Compound & Symmetry & Theory & Calculated smallest direct gap [eV] \\
\hline
tetragonal K$_2$CoTiO$_4$ & I$\bar{4}$ & r2SCAN+U & 3.54 \\